Computed values

YIn$_2$GaN$_4$ (#8) was studied in r2SCAN, where its cell parameter a equals 12.77 angstrom, its b equals 3.539 angstrom, its unit-cell parameter c equals 6.080 angstrom, its mass density equals 6.097 g cm⁻³, its mean nearest-neighbour distance equals 2.067 angstrom and its conventional unit-cell parameter β equals 118.3 deg.
Within PBE, the (10-10) surface of α-NiS (P63/mmc) (14.9 Å film) is found to have a mean nearest-neighbour distance of 2.348 angstrom, a film thickness measured between the outermost atomic centers of 13.81 angstrom and a shortest nearest-neighbor distance of 2.329 angstrom.